formula	symmetry	case	functional	remark	result
amorphous In-Ga oxide (In:Ga = 2:1)	-	O atom (bonded to 1 In and 2 Ga at 1.86 to 2.26 Å), defect-free, quenched sample 7	r²SCAN with semicore states	such values missed their lab check; a learned potential made the glass	¹⁷O quadrupolar coupling constant C_Q -3.83 MHz
zinc-blende GaP	F-43m	interstitial H next to interstitial H, charge 0	DFT-r2SCAN	such values missed their lab check, which had only other elements; one k-point can split like atoms by about 0.3 eV	ΔE_B(Ga 2p) relative to the perfect crystal (initial state, mean of 4 atoms 2.4 Å from the defect centre) 0.08 eV; ΔE_B(P 2p) relative to the perfect crystal (initial state, mean of 3 atoms 2.7 Å from the defect centre) 0.00 eV; ΔE_B(P 2p) relative to the perfect crystal (initial state, mean of 3 atoms 2.8 Å from the defect centre) -0.03 eV; ΔE_B(Ga 2p) relative to the perfect crystal (initial state, mean of 4 atoms 4.5 Å from the defect centre) 0.00 eV
regular Si–O bond in the interfacial region of HfO2 on Si(001)	-	0.4 Å into the Si from interface 1, the upper (001) face of Si against HfO2, total charge 0, reaction: among the atoms of Si-O + HF, a step that breaks Si-O, Hf-O, O-Hf, O-H, Hf-F, Hf-O, O-Hf, Hf-O and Hf-F and forms Si-F, O-H, O-Hf, O-Hf, Hf-O, Hf-O and O-Hf	r²SCAN+rVV10	one path at one site in one model; may include a change elsewhere in the stack; not checked against measurements	ΔE_IS vs. neutral site + HF(g) -1.05 eV; E_FS − E(site⁰) − E(HF, gas) 1.21 eV
amorphous InGaZnO4 of low density (5.24 g/cm³)	-	O atom (of those within 4 Å) whose 1s level changes most at an O vacancy (charge 0)	r²SCAN with half a core hole	such values missed their lab check; a learned potential made the glass; some sites aren't minima in HSE06; some sites include a lasting rearrangement of the glass	shift of the intensity-weighted mean energy of the oxygen K-edge absorption from the same atom's defect-free value, averaged across the 5 sites where the absorber is bound to 1 In and 2 Ga 0.16 eV; O K-edge XANES centre-of-gravity shift relative to the defect-free host at the same atom, averaged over the 8 sites coordinated by 1 In, 1 Ga and 1 Zn -0.07 eV
AlH2(N(CH3)2) adsorbed on Al-terminated D023-ZrAl3(110)	-	-	detailed balance with unit sticking on r²SCAN+rVV10//rev-vdW-DF2	the same calculation in rev-vdW-DF2 missed its lab check on binding energies	base-10 logarithm of the desorption rate constant in s⁻¹ at 200 °C -10.7; base-10 logarithm of the desorption rate constant in s⁻¹ at 300 °C -5.7; base-10 logarithm of the desorption rate constant in s⁻¹ at 400 °C -2.3
the gas-phase oxidative addition Ru(CO)3 + PH3 → RuH(PH2)(CO)3	-	-	PW6B95-D3(BJ)//ωB97X-D3(BJ)	the same calculation in ωB97M-V missed its lab check on transition metals' reaction enthalpies	ΔH_r(T = 298 K) -156.4 kJ mol⁻¹
cubic C (carbon)	Fd-3m, #227	substitutional germanium adjacent to an interstitial hydrogen atom, total spin moment of 1 μB in the 0 charge state and 0 μB in the -1 charge state, with a metastable structure in the 0 charge state	HISS	the pair isn't bound at some charges	generalised configuration coordinate offset ΔQ between the 0 and -1 charge states 0.45 amu^½ Å; maximum ionic displacement between the 0 and -1 charge states 0.07 Å
bare Mo(110)	-	band of the C-H stretch of CH3 bonded to Mo and Si (the 3rd highest in wavenumber of 3 such; one mode per cell) at the reacting site after the step SiHMe3 → SiMe3* + H*, 1.1 nm² cell	DFT-PBEsol	such values missed their lab check in r2SCAN+rVV10; the product may have lower forms	harmonic vibrational frequency 2413 cm^-1
4H-silicon carbide	P63mc, #186	boron substituting for carbon adjacent to an interstitial hydrogen atom, at the k site of C, total magnetic moment 1 μ_B for q = -1 and 0 μ_B for q = -2	DFT-r2SCAN	one charge is never the lowest (negative U); the pair isn't bound at some charges; such values missed their lab check	relaxation energy in charge state -1, from the equilibrium geometry of charge state -2 0.91 eV
gas-phase protolysis Cu(iPr-amd) + CH3CH(CH3)OH → Cu(CH3CH(CH3)O) + HiPr-amd	-	HiPr-amd: N,N'-diisopropylacetamidine, iPr-amd: N,N'-diisopropylacetamidinate	ωB97X-D3(BJ)	-	ΔS_rxn at 298 K and 1 bar 6.5 J/(mol K); ΔZPE of reaction 1.8 kJ mol⁻¹
H_i near the Al2O3/4H-SiC(0001) interface	-	0.4 Å into the amorphous Al2O3 from interface 2, the C face, (000-1), of 4H-SiC against Al2O3, bonded to 1 C at charge +1, bonded to 1 C at charge -1	DFT-HSE06	one site in one model	integrated spin density in charge state -1 0.00 Bohr magnetons; shortest bond length of the H atom, to C, charge state -1 1.094 Å; IAO-based partial atomic charge on H at total charge -1 0.18 e
Zn_2 supported on CH3-passivated Si(111), every top-layer Si atom capped by a single CH3	-	unreacted with the surface	DFT-PBEsol	the same calculation in r2SCAN+rVV10 missed its lab check	energy change on going from the flat-lying to the heaped or upright form 0.04 eV